Sr3As2O8 (space group R-3m), Ge substituting for As, 1 in 4 / r2SCAN / net spin moment of the cell 1 μB / largest spin moment on one atom 0.218 μB